Simulation summary

Compound & Symmetry & Method & Result \\
\hline
rhombohedral RbZn$_4$AsP$_2$ & R$\bar{3}$m & r²SCAN, averaged at 300 K & avg. m$_h$* 0.55 m0 \\
cubic CsVI$_3$ & Pm$\bar{3}$m & r²SCAN+rVV10, averaged at 300 K & avg. m$_h$* 3.10 m0 \\
monoclinic BaCuSi$_2$As$_3$ & P2$_1$/m & r²SCAN+rVV10, averaged at 300 K & avg. m$_h$* 0.62 m0 \\
CaLu2Se4 & P2/m & r²SCAN+rVV10, averaged at 300 K & avg. m$_h$* 0.71 m0 \\
tetragonal K$_2$HgO$_2$ & I4/mmm & r²SCAN+rVV10, averaged at 300 K & avg. m$_h$* 4.22 m0 \\
tetragonal SbBO$_4$ & I$\bar{4}$ & r²SCAN, averaged at 300 K & avg. m$_h$* 5.36 m0 \\
I4 Pd1 Tl2 & P4/mmm & r²SCAN+rVV10, averaged at 300 K & avg. m$_h$* 0.54 m0 \\
RbCaSb & P4/nmm & a calculation of effective masses (r²SCAN on HSE06's structure, without spin-orbit coupling) & avg. m$_h$* 3.12 m0; electron density-of-states effective mass 0.83 m0; m*$_e$ along the lightest axis 0.44 m0; electron effective mass in the heaviest direction 0.63 m0; energy of the next band above the CBM at the same k-point, relative to the CBM 0.55 eV; valence-band DOS effective mass 11.56 m0 \\
trigonal AgYTe$_2$ & P3m1 & r²SCAN+rVV10, averaged at 300 K & avg. m$_h$* 0.53 m0 \\
tetragonal KGe$_2$I$_5$ & I4/mcm & r²SCAN+rVV10, averaged at 300 K & avg. m$_h$* 1.80 m0 \\
CrSnO2F & P4mm & r²SCAN+rVV10, averaged at 300 K & avg. m$_h$* 1.19 m0 \\
tetragonal BeCN$_2$ & I$\bar{4}$m2 & a calculation of effective masses (r²SCAN on HSE06's structure, without spin-orbit coupling) & avg. m$_h$* 0.82 m0; electron density-of-states effective mass 1.66 m0; m*$_e$ along the lightest axis 0.36 m0; electron effective mass in the heaviest direction 1.68 m0; energy of the next band above the CBM at the same k-point, relative to the CBM 2.47 eV; valence-band DOS effective mass 2.61 m0 \\
hexagonal GaSeCl & P6$_3$mc & a calculation of effective masses (r²SCAN on HSE06+D3's structure, without spin-orbit coupling) & avg. m$_h$* 1.30 m0; electron density-of-states effective mass 0.23 m0; m*$_e$ along the lightest axis 0.16 m0; electron effective mass in the heaviest direction 0.53 m0; energy of the next band above the CBM at the same k-point, relative to the CBM 0.56 eV; valence-band DOS effective mass 2.32 m0 \\
NbS$_3$-I & - & r²SCAN+rVV10, averaged at 300 K & avg. m$_h$* 1.61 m0 \\
half-Heusler ScAuSn & - & r²SCAN, averaged at 300 K & avg. m$_h$* 0.498 m0 \\
orthorhombic LiCaSb & Pnma & a calculation of effective masses (r²SCAN on HSE06+D3's structure, without spin-orbit coupling) & avg. m$_h$* 0.27 m0; electron density-of-states effective mass 0.76 m0; m*$_e$ along the lightest axis 0.21 m0; electron effective mass in the heaviest direction 1.32 m0; energy of the next band above the CBM at the same k-point, relative to the CBM 0.59 eV; valence-band DOS effective mass 0.32 m0 \\
rhombohedral BaPbS$_2$ & R$\bar{3}$m & r²SCAN+rVV10, averaged at 300 K & avg. m$_h$* 0.70 m0 \\
K2PdO2 & Immm & r²SCAN+rVV10, without spin-orbit coupling, averaged at 300 K & avg. m$_h$* 2.34 m0 \\
tetragonal RbHg$_2$PBr$_2$ & P$\bar{4}$m2 & r²SCAN+rVV10, averaged at 300 K & avg. m$_h$* 0.45 m0 \\
monoclinic Sr$_3$Mn$_4$Hg$_2$P$_6$ & C2/m & r²SCAN+rVV10, averaged at 300 K & avg. m$_h$* 1.22 m0 \\
orthorhombic CrOBr & Pmmn & r²SCAN+rVV10, averaged at 300 K & avg. m$_h$* 1.05 m0 \\
Tl2HgSiS4 & I-42m & a calculation of effective masses (r²SCAN on HSE06's structure, without spin-orbit coupling) & avg. m$_h$* 1.42 m0; electron density-of-states effective mass 0.58 m0; m*$_e$ along the lightest axis 0.21 m0; electron effective mass in the heaviest direction 1.01 m0; energy of the next band above the CBM at the same k-point, relative to the CBM 1.70 eV; valence-band DOS effective mass 2.06 m0 \\
rhombohedral Li$_2$ZrTeO$_6$ & R3 & a calculation of effective masses (r²SCAN on HSE06's structure, without spin-orbit coupling) & avg. m$_h$* 3.59 m0; electron density-of-states effective mass 1.66 m0; m*$_e$ along the lightest axis 0.69 m0; electron effective mass in the heaviest direction 0.83 m0; energy of the next band above the CBM at the same k-point, relative to the CBM 2.20 eV; valence-band DOS effective mass 12.32 m0 \\
BaMgGeS4 & I-4 & r²SCAN, averaged at 300 K & avg. m$_h$* 1.75 m0 \\